Ge4Te3Se in P2/c, (010) surface, ending in 2 Te over 2 Ge, from the bulk band edges / HSE06 / electron affinity 3.88 eV
CuZn2AlS4 in I-42m, (110) surface, ending in CuAlS2 over Zn2S2, from the bulk band edges / r2SCAN / electron affinity 3.41 eV
C24H24Cl6Cu2N4O8(001) surface in P-1, #2, terminated by Cl (out of CCl) over Cl, C, 2 H, Cl (out of CCl), H, C (out of CH), OH, C, CuO2H2 (out of CuO2H3) and O, from the bulk band edges / HSE06 / electron affinity 3.75 eV
CaCu2O4(110) surface in I41/a, #88, terminated by half a layer of Ca over O, from the bulk band edges / HSE06 / electron affinity 4.74 eV
Ca3OSi(210) surface in Pm-3m, #221, terminated by half a layer of CaSi over Ca2O, from the bulk band edges / HSE06 / electron affinity 2.35 eV
Li2O2 in C2/m, (110) surface, ending in Li over O, from the bulk band edges / HSE06 / electron affinity 0.49 eV
MnSc2SnO6 in R3, (10-14) surface, ending in O over 2 O, from the bulk band edges / r²SCAN+U / electron affinity 3.38 eV
Cd2Se3Zn(132) surface in Imm2, #44, terminated by Se over Cd2ZnSe, from the bulk band edges / HSE06 / electron affinity 4.46 eV
Ba2Cu3LiO6(001) surface in Fmmm, #69, terminated by 2 Ba over 2 O, from the bulk band edges / r2SCAN (remark: The ionisation energy lies outside the usual range, so it may be wrong) / electron affinity 1.17 eV
bismuth scandium oxide(111) surface in C2/c, #15, terminated by half a layer of O over Bi, from the bulk band edges / HSE06 / electron affinity 2.11 eV
PtAs2 in Pa-3, (110) surface, ending in As over Pt2As2, from the bulk band edges / HSE06 / electron affinity 4.55 eV
dilead trioxide(0001) surface in R-3, #148, terminated by Pb over 3 O, from the bulk band edges / r2SCAN / electron affinity 3.07 eV
β-MoSi2 in P6222, (10-10) surface, ending in half a plane of Mo over 2 Si, from the bulk band edges / HSE06 / electron affinity 3.24 eV
half-Heusler RuSbV(111) surface in F-43m, #216, terminated by Sb over Ru, from the bulk band edges / r2SCAN / electron affinity 4.44 eV
BaSn(AsO4)2 in C2/m, (100) surface, ending in O over O, from the bulk band edges / HSE06 / electron affinity 5.10 eV
B2Mg3MnO8(100) surface in C2/m, #12, terminated by O over Mg, O and B, from the bulk band edges / HSE06 / electron affinity 4.85 eV